{"compound": "InGaZnO4 (amorphous)", "system": "O atom (bonded to 1 In, 1 Ga and 2 Zn; to 1 In, 2 Ga and 1 Zn without the defect; 2.18 Å from the defect) at an O vacancy holding one H (charge +1; as H on metal; the missing O was bonded to 1 In, 1 Ga and 2 Zn; nearest metals Ga at 1.9 Å, Zn at 2.3 Å, Zn at 2.4 Å, In at 2.5 Å and Zn at 3.2 Å)", "method": "HSE06 on r2SCAN geometries", "remark": "such values missed their lab check; a learned potential made the glass", "quadrupole coupling C_Q of ¹⁷O [MHz]": 3.46}